Simulation summary

DFT (PBEsol) run on A-type Lu2O3 [P-3m1, trigonal], substitutional Pb on the Lu site, doped at 1 in 12, biaxially strained by -1.5% in the (0001) plane finished: lattice parameter a = 3.510 angstrom, cell parameter along the c axis = 5.889 angstrom, doped-site bond distance d_avg, averaged over the 7 nearest neighbours = 2.429 angstrom, ΔV_atom/V_atom = 1.297 %
DFT (PBE) run on VNiF [R3m, rhombohedral], (11-20) facet, thickness t = 6.6 Å finished: electron work function = 3.91 eV
r2SCAN+D3(BJ) run on In4Se3S [Cm, monoclinic], 2D sheet, 2-layer-thick film finished: electron effective mass = 0.19 m_e
RPBE run on Ga [Cmce, orthorhombic], (001) facet, thickness t = 13.4 Å (remark: doubtful) finished: electronic density of states near the Fermi level (within about 0.2 eV) = 0.214 states/eV per atom